{"compound": "BaSr2Cu", "space_group": "R-3m", "system": "(11-20) surface, 4.3 Å film", "method": "GGA-PBEsol", "average DOS within approximately ±0.2 eV of the Fermi level [states/eV per atom]": 1.469}
{"compound": "AgTaHf", "space_group": "No. 129", "method": "r²SCAN", "average DOS within approximately ±0.2 eV of the Fermi level [states/eV per atom]": 0.802}
{"compound": "V2CSn MAX phase", "space_group": "P63/mmc", "method": "r²SCAN", "average DOS within approximately ±0.2 eV of the Fermi level [states/eV per atom]": 0.673}
{"compound": "PoSe3", "space_group": "Im-3m", "system": "(001) surface, 17.6 Å film", "method": "r²SCAN", "average DOS within approximately ±0.2 eV of the Fermi level [states/eV per atom]": 0.573}
{"compound": "LaCuCoP2", "space_group": "I-4m2", "method": "GGA-PBEsol", "average DOS within approximately ±0.2 eV of the Fermi level [states/eV per atom]": 0.618}
{"compound": "NiYGe3", "space_group": "No. 65", "method": "HISS", "average DOS within approximately ±0.2 eV of the Fermi level [states/eV per atom]": 0.200}
{"compound": "NiSi", "system": "slab cut parallel to the (001) plane, thickness ≈ 8 Å, Pd substituted for the outermost Ni", "method": "r²SCAN", "average DOS within approximately ±0.2 eV of the Fermi level [states/eV per atom]": 0.395}
{"compound": "TiSi(0 1 0) surface", "space_group": "No. 63", "system": "14.0-Å-thick slab", "method": "HSE12s", "average DOS within approximately ±0.2 eV of the Fermi level [states/eV per atom]": 0.582}
{"compound": "Ni5Ge", "system": "slab cut parallel to the (100) plane, thickness ≈ 11 Å, Pt substituted for the outermost Ni", "method": "LDA", "average DOS within approximately ±0.2 eV of the Fermi level [states/eV per atom]": 1.353, "electron spin polarization in an energy window around E_F [%]": -1.40, "max. atomic spin moment m_s [μB]": 0.013}
{"compound": "SnZr2", "space_group": "No. 140", "method": "optB88-vdW", "average DOS within approximately ±0.2 eV of the Fermi level [states/eV per atom]": 0.534}
{"compound": "La4BBrCl4", "space_group": "C2/m", "system": "(100) surface, 8.6 Å film", "method": "r²SCAN", "average DOS within approximately ±0.2 eV of the Fermi level [states/eV per atom]": 0.434}
{"compound": "AlGaSc", "system": "slab cut parallel to the (001) plane, approximately 8 Å thick, indexed in the unit cell of the ordered structure", "method": "PBEsol+SOC", "average DOS within approximately ±0.2 eV of the Fermi level [states/eV per atom]": 0.637}
{"compound": "PdCoRh2Sc4", "space_group": "No. 166", "method": "HISS", "average DOS within approximately ±0.2 eV of the Fermi level [states/eV per atom]": 0.480}
{"compound": "Ti6Co5Cu", "space_group": "Immm", "system": "(001) surface, 12.5 Å film", "method": "GGA-PBEsol", "average DOS within approximately ±0.2 eV of the Fermi level [states/eV per atom]": 0.932, "electron spin polarization in an energy window around E_F [%]": 12.54, "max. atomic spin moment m_s [μB]": 0.457}
{"compound": "AlGa2Ru3(0 1 0) surface", "space_group": "No. 65", "system": "19.0-Å-thick slab", "method": "LDA", "average DOS within approximately ±0.2 eV of the Fermi level [states/eV per atom]": 0.957}
{"compound": "Cu2HfP2", "space_group": "P-3m1", "system": "(10-11) surface, 8.6 Å film", "method": "MS-PBEl", "average DOS within approximately ±0.2 eV of the Fermi level [states/eV per atom]": 0.400}
{"compound": "CuAg2Mg(1 1 0) surface", "space_group": "No. 225", "system": "6.7-Å-thick slab", "method": "SOGGA", "remark": "doubtful", "average DOS within approximately ±0.2 eV of the Fermi level [states/eV per atom]": 0.413}
{"compound": "ordered Mg0.5Zn0.5La(1 1 0) surface", "space_group": "No. 123", "system": "8.0-Å-thick slab", "method": "vdW-DF-cx", "remark": "doubtful", "average DOS within approximately ±0.2 eV of the Fermi level [states/eV per atom]": 1.087}
{"compound": "FeNbGe(0 1 0) surface", "space_group": "No. 62", "system": "5.7-Å-thick slab", "method": "GGA-PBEsol", "average DOS within approximately ±0.2 eV of the Fermi level [states/eV per atom]": 0.759}
{"compound": "Au6Ca2Sb", "system": "slab cut parallel to the (10-10) plane, thickness ≈ 11 Å, indices referred to the ordered cell, Ag substituted for the outermost Au", "method": "GGA-PBEsol", "average DOS within approximately ±0.2 eV of the Fermi level [states/eV per atom]": 0.399}
{"compound": "MnRhP", "space_group": "Pnma", "system": "(001) surface, 14.0 Å film", "method": "HSE", "average DOS within approximately ±0.2 eV of the Fermi level [states/eV per atom]": 0.261, "electron spin polarization in an energy window around E_F [%]": -6.45, "max. atomic spin moment m_s [μB]": 4.075}
{"compound": "Sn6PdPt2(10-10) surface", "space_group": "No. 164", "system": "15.7-Å-thick slab", "method": "v2-sregTM", "average DOS within approximately ±0.2 eV of the Fermi level [states/eV per atom]": 0.452}
{"compound": "Hf4NbZn5", "space_group": "P4/mmm", "system": "(101) surface, 6.5 Å film", "method": "BEEF-vdW", "average DOS within approximately ±0.2 eV of the Fermi level [states/eV per atom]": 1.083}
{"compound": "ZrScPSe", "space_group": "No. 160", "method": "r²SCAN+rVV10", "average DOS within approximately ±0.2 eV of the Fermi level [states/eV per atom]": 0.284, "average band velocity magnitude at E_F [10⁵ m/s]": 3.314}
{"compound": "Sc5SbTe4", "space_group": "I4/m", "method": "GGA-PBEsol", "average DOS within approximately ±0.2 eV of the Fermi level [states/eV per atom]": 0.644, "isotropic shear modulus μ (Hill approximation) [GPa]": 32.93, "polycrystalline Young's modulus (Hill) [GPa]": 85.48, "C11 [GPa]": 148.4, "C12 [GPa]": 40.52, "C13 [GPa]": 21.23}
{"compound": "ScY2Ge2(1 0 1) surface", "space_group": "No. 127", "system": "9.1-Å-thick slab", "method": "vdW-DF3-opt1", "average DOS within approximately ±0.2 eV of the Fermi level [states/eV per atom]": 0.894}
{"compound": "MnSn2Te4(1 1 0) surface", "space_group": "No. 12", "system": "11.7-Å-thick slab", "method": "LDA", "average DOS within approximately ±0.2 eV of the Fermi level [states/eV per atom]": 0.435, "electron spin polarization in an energy window around E_F [%]": 17.03, "max. atomic spin moment m_s [μB]": 3.574}
{"compound": "Ga2WHf2(1 0 0) surface", "space_group": "No. 127", "system": "3.4-Å-thick slab", "method": "r²SCAN", "average DOS within approximately ±0.2 eV of the Fermi level [states/eV per atom]": 1.077}
{"compound": "CoRh(1 1 0) surface", "space_group": "No. 141", "system": "10.2-Å-thick slab", "method": "r²SCAN", "average DOS within approximately ±0.2 eV of the Fermi level [states/eV per atom]": 0.844, "electron spin polarization in an energy window around E_F [%]": -57.72, "max. atomic spin moment m_s [μB]": 2.249}
{"compound": "Co2NiAl5", "space_group": "I4mm", "system": "(100) surface, 9.9 Å film", "method": "HSE", "average DOS within approximately ±0.2 eV of the Fermi level [states/eV per atom]": 0.302}
{"compound": "MnFe4", "space_group": "Fmmm", "system": "(010) surface, 3.9 Å film", "method": "r²SCAN", "average DOS within approximately ±0.2 eV of the Fermi level [states/eV per atom]": 1.211, "electron spin polarization in an energy window around E_F [%]": -41.50, "max. atomic spin moment m_s [μB]": 2.825}
{"compound": "CoHfSi(0 0 1) surface", "space_group": "No. 62", "system": "3.5-Å-thick slab", "method": "BEEF-vdW", "average DOS within approximately ±0.2 eV of the Fermi level [states/eV per atom]": 0.881}